Simulation summary

InGa2AlAs4 [Amm2] (-1% uniaxial strain along [100]) was studied in DFT (LDA), where its volume equals 23.4 Å³ per atom.
Within DFT-PBEsol, Cd2Zn3S3Te2 [Cm] is found to have a volume of 24.4 Å³ per atom.